Calculated properties

At the r²SCAN level, IrNi [Pnma] shows a size of the spin moment per nickel atom with spin-orbit interaction included of 0.21 μB, a size of the spin moment per iridium atom with spin-orbit interaction included of 0.10 μB and a net spin moment with SOC of 0.29 μB per formula unit.
According to r²SCAN, Zn3Mn [P63/mmc] has a Vzz at the Mn nucleus of 0.91 ×10²¹ V/m², a η of the EFG at Mn of 0.00, a magnitude of e²qQ/h at the Mn site of 7.25 MHz, a highest-frequency Mn NQR line of 2.18 MHz, a Vzz at the Zn nucleus of 2.11 ×10²¹ V/m² and a η of the EFG at Zn of 0.45.
According to r2SCAN+U+rVV10, CdCu2Cs3Br9 [P-3m1] has a DOS at EF of 0.28 per eV per atom.
At the r2SCAN+rVV10 level, TlSbO3 [P6322] shows a mean Bader charge on thallium atoms of 0.77 e, a mean Bader charge on antimony atoms of 3.03 e and a mean Bader charge on oxygen atoms of -1.27 e.
According to r2SCAN+rVV10, SnGaBa2N [P21/m] has a density of states at the Fermi level with spin-orbit coupling of 0.07 per eV per atom.
According to r²SCAN, Ru4MnTi3 [P4/mmm] has a titanium 3d occupation number per atom of 2.8, a centre of gravity of the occupied Ti 3d states with respect to the Fermi energy of -2.50 eV, a manganese 3d occupation number per atom of 5.5, a centre of gravity of the occupied Mn 3d states with respect to the Fermi energy of -2.78 eV, a ruthenium 4d occupation number per atom of 7.4 and a centre of gravity of the occupied Ru 4d states with respect to the Fermi energy of -2.64 eV.
According to r2SCAN+rVV10, C13H22SSi2 [P-1] has a Pugh's ductility index (B/G) of 1.75, a longitudinal sound velocity vL of 3.48 km/s, a shear-wave speed cs of 1.98 km/s, an average acoustic velocity of 2.21 km/s, a ΘD of 303 K and a minimal lattice thermal conductivity (k_min) of 0.88 W/m-K.
According to r2SCAN+U, FeYO3 [R-3c] has a density-of-states mass of conduction electrons of 27 m_e, an effective density of states for electrons at T = 300 K of 3.4e+21 cm^-3, a CB1–CB2 separation within the CBM spin channel of 0.06 eV, a mh* of 1.2 m_e, a density-of-states mass md* for holes of 3.2 m_e and a valence band effective density of states Nv at 300 K of 1.4e+20 cm^-3.